compound & system & method & remark & result \\
\hline
bare tetragonal SrTiO3(001), SrO-ended & ordered monolayer of the amine C8H19N (R-NH2 → RNH2*, R = octyl) & optB88-vdW on rev-vdW-DF2 geometries & not checked against measurements; a small difference, which magnifies errors & differential reaction energy per molecule from 3.30 to 4.95 molecules/nm² (negative = favorable) -1.8 eV \\
bare Mo(110) & band of the umbrella of CH3 bonded to Si (one mode per cell) at the reacting site before the step Cl* + SiMe3* → SiMe3Cl (earlier: SiMe3Cl dissociates at its bond to Cl), 1.1 nm² cell & r2SCAN+rVV10 & such values missed their lab check in r2SCAN+rVV10 & wave number (harmonic) 1240 1/cm; harmonic wavenumber ν̃ of the deuterated analogue (D instead of H) 968 1/cm \\